At the AM05 level, SnSi4O9 (space group C2, no. 5) (at 3 GPa) shows a calculated band gap of 3.45 eV.
According to GW (G0W0@r²SCAN), Hg2Cd4S3Se3 (space group P3m1, no. 156) has a calculated band gap of 0.79 eV.